Formula	Symmetry	Case	Method	Remark	Result
(010) Ti$_{5}$Sb surface	Cmmm	19.5-Å-thick slab	PBEsol	-	density of states within about 0.2 eV of the Fermi level 1.446 states/eV per atom
Y$_{2}$S$_{2}$Se	Immm	-	r2SCAN	-	hole mass (harmonic mean over directions) 0.703 m_e
Nb$_{2}$MoAlC$_{2}$	P3m1	neutral missing C atom (site 4 of 4), supercell size: 48 atoms, reference: pure elements	PBEsol	doubtful	formation energy 0.07 eV
LaPt$_{4}$Zn$_{2}$Al	R-3m	-	r2SCAN	-	volume 17.5 Å³/atom